Calculated properties

iron palladium boride Fe₄Pd₄B in I4/mmm, No. 139 by r2SCAN => net spin moment 1.4 μB/atom
MoSi₂O₇ in Pnnm, No. 58 by r2SCAN+U => net spin moment 0.0 μB/atom